{"compound": "the reaction Ni(acac)2(g) + 2/3 Si3H8(g) → NiSi2(s) + 2 CH3C(O)CHCCH2(g) + 5/3 H2(g) + 2 H2O(g)", "system": "acac: acetylacetonate", "method": "optB88-vdW//rev-vdW-DF2", "remark": "this method missed its lab check, putting depositions too far uphill", "electronic reaction energy ΔE_r [eV]": 2.27, "reaction free energy ΔG(T = 200 °C, p_i = 1 bar for each gas) [eV]": -0.79, "reaction free energy ΔG(T = 300 °C, p_i = 1 bar for each gas) [eV]": -1.39, "reaction free energy ΔG(T = 400 °C, p_i = 1 bar for each gas) [eV]": -1.98}
{"compound": "the reaction MoCl4(g) + 4/3 NH3(g) → Mo(s) + 2/3 N2(g) + 4 HCl(g)", "method": "RPBE//rev-vdW-DF2", "remark": "this method missed its lab check, putting depositions too far uphill", "electronic reaction energy ΔE_r [eV]": 1.76, "reaction free energy ΔG(T = 200 °C, p_i = 1 bar for each gas) [eV]": 0.06, "reaction free energy ΔG(T = 300 °C, p_i = 1 bar for each gas) [eV]": -0.22, "reaction free energy ΔG(T = 400 °C, p_i = 1 bar for each gas) [eV]": -0.50}
{"compound": "reaction 7 CoSi2(s) + Co(CO)4(g) → 8 CoSi(s) + 2 SiO2(s) + 4 SiC(s)", "method": "rev-vdW-DF2", "remark": "this method missed its lab check, putting depositions too far uphill", "electronic reaction energy ΔE_r [eV]": -14.39, "reaction free energy ΔG(T = 200 °C, p_i = 1 bar for each gas) [eV]": -12.35, "reaction free energy ΔG(T = 300 °C, p_i = 1 bar for each gas) [eV]": -11.95, "reaction free energy ΔG(T = 400 °C, p_i = 1 bar for each gas) [eV]": -11.54}
{"compound": "net reaction WO₂Cl₂(g) + 5SiH₄(g) = WSi₂(s) + SiCl₂(g) + 2SiO(g) + 10H₂(g)", "method": "RPBE//rev-vdW-DF2", "remark": "this method missed its lab check, putting depositions too far uphill", "electronic reaction energy ΔE_r [eV]": 2.70, "reaction free energy ΔG(T = 200 °C, p_i = 1 bar for each gas) [eV]": -1.56, "reaction free energy ΔG(T = 300 °C, p_i = 1 bar for each gas) [eV]": -2.36, "reaction free energy ΔG(T = 400 °C, p_i = 1 bar for each gas) [eV]": -3.18}
{"compound": "the reaction IrF6(g) + 3 HCOOH(g) → Ir(s) + 3 CO2(g) + 6 HF(g)", "method": "rev-vdW-DF2", "remark": "this method missed its lab check, putting depositions too far uphill", "electronic reaction energy ΔE_r [eV]": -5.94, "reaction free energy ΔG(T = 200 °C, p_i = 1 bar for each gas) [eV]": -9.29, "reaction free energy ΔG(T = 300 °C, p_i = 1 bar for each gas) [eV]": -9.94, "reaction free energy ΔG(T = 400 °C, p_i = 1 bar for each gas) [eV]": -10.60}
{"compound": "the reaction Co(CO)4(g) → Co(s) + 2 C(s) + 2 CO2(g)", "method": "RPBE//rev-vdW-DF2", "remark": "this method missed its lab check, putting depositions too far uphill", "electronic reaction energy ΔE_r [eV]": -2.08, "reaction free energy ΔG(T = 200 °C, p_i = 1 bar for each gas) [eV]": -2.15, "reaction free energy ΔG(T = 300 °C, p_i = 1 bar for each gas) [eV]": -2.17, "reaction free energy ΔG(T = 400 °C, p_i = 1 bar for each gas) [eV]": -2.19}
{"compound": "reaction RhCl(CO)2(g) + 4/3 Al(CH3)3(g) → RhAl(s) + 1/3 AlCl3(g) + 2 CO(g) + 4 CH3(g)", "method": "RPBE//rev-vdW-DF2", "remark": "this method missed its lab check, putting depositions too far uphill", "electronic reaction energy ΔE_r [eV]": 4.39, "reaction free energy ΔG(T = 200 °C, p_i = 1 bar for each gas) [eV]": 1.59, "reaction free energy ΔG(T = 300 °C, p_i = 1 bar for each gas) [eV]": 1.09, "reaction free energy ΔG(T = 400 °C, p_i = 1 bar for each gas) [eV]": 0.60}
{"compound": "reaction Ti(N(CH3)2)4(g) + 2/3 Si3H8(g) → TiSi2(s) + 4 CH3NCH2(g) + 14/3 H2(g)", "method": "RPBE//rev-vdW-DF2", "remark": "this method missed its lab check, putting depositions too far uphill", "electronic reaction energy ΔE_r [eV]": 3.85, "reaction free energy ΔG(T = 200 °C, p_i = 1 bar for each gas) [eV]": -1.17, "reaction free energy ΔG(T = 300 °C, p_i = 1 bar for each gas) [eV]": -2.06, "reaction free energy ΔG(T = 400 °C, p_i = 1 bar for each gas) [eV]": -2.95}
{"compound": "reaction 11/3 TiSi2(s) + Ti(N(CH3)2)4(g) → 22/3 SiC(s) + 2/3 TiC(s) + 4 TiN(s) + 12 H2(g)", "method": "r2SCAN+rVV10//rev-vdW-DF2", "remark": "this method missed its lab check, putting depositions too far uphill", "electronic reaction energy ΔE_r [eV]": -9.59, "reaction free energy ΔG(T = 200 °C, p_i = 1 bar for each gas) [eV]": -17.41, "reaction free energy ΔG(T = 300 °C, p_i = 1 bar for each gas) [eV]": -18.49, "reaction free energy ΔG(T = 400 °C, p_i = 1 bar for each gas) [eV]": -19.60}
{"compound": "deposition of solid W from W(CO)₆ vapor with release of 6 CO(g)", "method": "RPBE//rev-vdW-DF2", "remark": "this method missed its lab check, putting depositions too far uphill", "electronic reaction energy ΔE_r [eV]": 4.41, "reaction free energy ΔG(T = 200 °C, p_i = 1 bar for each gas) [eV]": 0.64, "reaction free energy ΔG(T = 300 °C, p_i = 1 bar for each gas) [eV]": -0.07, "reaction free energy ΔG(T = 400 °C, p_i = 1 bar for each gas) [eV]": -0.78}
{"compound": "the reaction Rh(C2H4)2(acac)(g) + 7 O2(g) → Rh(s) + 7 CO2(g) + 2 CO(g) + 15/2 H2(g)", "system": "acac: acetylacetonate", "method": "rev-vdW-DF2", "remark": "this method missed its lab check, putting depositions too far uphill", "electronic reaction energy ΔE_r [eV]": -24.66, "reaction free energy ΔG(T = 200 °C, p_i = 1 bar for each gas) [eV]": -30.94, "reaction free energy ΔG(T = 300 °C, p_i = 1 bar for each gas) [eV]": -31.97, "reaction free energy ΔG(T = 400 °C, p_i = 1 bar for each gas) [eV]": -33.02}
{"compound": "the reaction Ru(CH2CHCH2)2(cod)(g) + 14 NH3(g) → Ru(s) + 14 HCN(g) + 25 H2(g)", "system": "cod: 1,5-cyclooctadiene", "method": "optB88-vdW//rev-vdW-DF2", "remark": "this method missed its lab check, putting depositions too far uphill", "electronic reaction energy ΔE_r [eV]": 28.86, "reaction free energy ΔG(T = 200 °C, p_i = 1 bar for each gas) [eV]": 7.44, "reaction free energy ΔG(T = 300 °C, p_i = 1 bar for each gas) [eV]": 4.17, "reaction free energy ΔG(T = 400 °C, p_i = 1 bar for each gas) [eV]": 0.84}
{"compound": "reaction Co(CH2CHCH2)(CO)3(g) + Si2H6(g) → CoSi2(s) + 1/2 C2H4(g) + C2H2(g) + 3 CO(g) + 7/2 H2(g)", "method": "optB88-vdW//rev-vdW-DF2", "remark": "this method missed its lab check, putting depositions too far uphill", "electronic reaction energy ΔE_r [eV]": 3.15, "reaction free energy ΔG(T = 200 °C, p_i = 1 bar for each gas) [eV]": -0.94, "reaction free energy ΔG(T = 300 °C, p_i = 1 bar for each gas) [eV]": -1.69, "reaction free energy ΔG(T = 400 °C, p_i = 1 bar for each gas) [eV]": -2.44}
{"compound": "the reaction ScCp2Cl(g) + 2 [AlCl3]2(g) + 7 H2(g) → Al3Sc(s) + AlCl(g) + 2 CpH(g) + 12 HCl(g)", "method": "r2SCAN+rVV10//rev-vdW-DF2", "remark": "this method missed its lab check, putting depositions too far uphill", "electronic reaction energy ΔE_r [eV]": 18.84, "reaction free energy ΔG(T = 200 °C, p_i = 1 bar for each gas) [eV]": 15.10, "reaction free energy ΔG(T = 300 °C, p_i = 1 bar for each gas) [eV]": 14.32, "reaction free energy ΔG(T = 400 °C, p_i = 1 bar for each gas) [eV]": 13.56}
{"compound": "net ALD reaction MoO₂Cl₂(g) + 5 SiH₂Cl₂(g) → MoSi₂(s) + 2 H₂O(g) + 6 HCl(g) + 3 SiCl₂(g)", "method": "r2SCAN+rVV10//rev-vdW-DF2", "remark": "this method missed its lab check, putting depositions too far uphill", "electronic reaction energy ΔE_r [eV]": 7.05, "reaction free energy ΔG(T = 200 °C, p_i = 1 bar for each gas) [eV]": 3.93, "reaction free energy ΔG(T = 300 °C, p_i = 1 bar for each gas) [eV]": 3.27, "reaction free energy ΔG(T = 400 °C, p_i = 1 bar for each gas) [eV]": 2.62}
{"compound": "reaction 7 Al(CH3CH(CH2)CH3)3(g) + TiBr4(g) → Al3Ti(s) + 4 Al(CH3CH(CH2)CH3)2Br(g) + 13 CH3C(CH2)CH3(g) + 13/2 H2(g)", "method": "rev-vdW-DF2", "remark": "this method missed its lab check, putting depositions too far uphill", "electronic reaction energy ΔE_r [eV]": 7.49, "reaction free energy ΔG(T = 200 °C, p_i = 1 bar for each gas) [eV]": -5.39, "reaction free energy ΔG(T = 300 °C, p_i = 1 bar for each gas) [eV]": -7.68, "reaction free energy ΔG(T = 400 °C, p_i = 1 bar for each gas) [eV]": -9.99}
{"compound": "the reaction 5 IrSi(s) + Ir(acac)3(g) → 2 Ir3Si(s) + 3 SiO2(s) + 39/4 C(s) + 21/4 CH4(g)", "system": "acac: acetylacetonate", "method": "r2SCAN+rVV10//rev-vdW-DF2", "remark": "this method missed its lab check, putting depositions too far uphill", "electronic reaction energy ΔE_r [eV]": -16.54, "reaction free energy ΔG(T = 200 °C, p_i = 1 bar for each gas) [eV]": -18.67, "reaction free energy ΔG(T = 300 °C, p_i = 1 bar for each gas) [eV]": -19.04, "reaction free energy ΔG(T = 400 °C, p_i = 1 bar for each gas) [eV]": -19.38}
{"compound": "reaction 1/5 Mo3Si(s) + MoBr4(g) → 8/5 MoBr2(s) + 1/5 SiBr4(g)", "method": "rev-vdW-DF2", "remark": "this method missed its lab check, putting depositions too far uphill", "electronic reaction energy ΔE_r [eV]": -2.24, "reaction free energy ΔG(T = 200 °C, p_i = 1 bar for each gas) [eV]": -1.24, "reaction free energy ΔG(T = 300 °C, p_i = 1 bar for each gas) [eV]": -1.04, "reaction free energy ΔG(T = 400 °C, p_i = 1 bar for each gas) [eV]": -0.85}
{"compound": "the reaction Ta(CH3)3Cl2(g) + 3/2 Si2H6(g) → TaSi2(s) + SiCl2(g) + 3 H2(g) + 3 CH4(g)", "method": "RPBE//rev-vdW-DF2", "remark": "this method missed its lab check, putting depositions too far uphill", "electronic reaction energy ΔE_r [eV]": -2.68, "reaction free energy ΔG(T = 200 °C, p_i = 1 bar for each gas) [eV]": -4.82, "reaction free energy ΔG(T = 300 °C, p_i = 1 bar for each gas) [eV]": -5.27, "reaction free energy ΔG(T = 400 °C, p_i = 1 bar for each gas) [eV]": -5.71}
{"compound": "reaction 1/2 [RuF5]2(g) + 3/4 Si3H8(g) → RuSi(s) + 5/4 SiF4(g) + 3 H2(g)", "method": "rev-vdW-DF2", "remark": "this method missed its lab check, putting depositions too far uphill", "electronic reaction energy ΔE_r [eV]": -11.42, "reaction free energy ΔG(T = 200 °C, p_i = 1 bar for each gas) [eV]": -12.98, "reaction free energy ΔG(T = 300 °C, p_i = 1 bar for each gas) [eV]": -13.28, "reaction free energy ΔG(T = 400 °C, p_i = 1 bar for each gas) [eV]": -13.58}
{"compound": "reaction 4 RhSi(s) + RhCp(CO)2(g) → Rh5Si3(s) + SiO2(s) + 23/4 C(s) + 5/4 CH4(g)", "method": "r2SCAN+rVV10//rev-vdW-DF2", "remark": "this method missed its lab check, putting depositions too far uphill", "electronic reaction energy ΔE_r [eV]": -8.40, "reaction free energy ΔG(T = 200 °C, p_i = 1 bar for each gas) [eV]": -7.97, "reaction free energy ΔG(T = 300 °C, p_i = 1 bar for each gas) [eV]": -7.89, "reaction free energy ΔG(T = 400 °C, p_i = 1 bar for each gas) [eV]": -7.79}
{"compound": "reaction Ni(CH2CHCH2)Cp(g) + SiH2I2(g) → NiSi(s) + 8/5 CpH(g) + 1/5 H2(g) + 2 HI(g)", "method": "r2SCAN+rVV10//rev-vdW-DF2", "remark": "this method missed its lab check, putting depositions too far uphill", "electronic reaction energy ΔE_r [eV]": 0.17, "reaction free energy ΔG(T = 200 °C, p_i = 1 bar for each gas) [eV]": -1.03, "reaction free energy ΔG(T = 300 °C, p_i = 1 bar for each gas) [eV]": -1.24, "reaction free energy ΔG(T = 400 °C, p_i = 1 bar for each gas) [eV]": -1.46}
{"compound": "reaction 5/3 Al(C2H5)3(g) + 1/2 [CoCl2]2(g) → CoAl(s) + 2/3 AlCl3(g) + 5 C2H4(g) + 5/2 H2(g)", "method": "RPBE//rev-vdW-DF2", "remark": "this method missed its lab check, putting depositions too far uphill", "electronic reaction energy ΔE_r [eV]": 0.42, "reaction free energy ΔG(T = 200 °C, p_i = 1 bar for each gas) [eV]": -3.73, "reaction free energy ΔG(T = 300 °C, p_i = 1 bar for each gas) [eV]": -4.45, "reaction free energy ΔG(T = 400 °C, p_i = 1 bar for each gas) [eV]": -5.16}
{"compound": "reaction 2 Ni2Si(s) + Si2H6(g) → 4 NiSi(s) + 3 H2(g)", "method": "r2SCAN+rVV10//rev-vdW-DF2", "remark": "not checked against measurements", "electronic reaction energy ΔE_r [eV]": -1.14, "reaction free energy ΔG(T = 200 °C, p_i = 1 bar for each gas) [eV]": -2.08, "reaction free energy ΔG(T = 300 °C, p_i = 1 bar for each gas) [eV]": -2.25, "reaction free energy ΔG(T = 400 °C, p_i = 1 bar for each gas) [eV]": -2.43}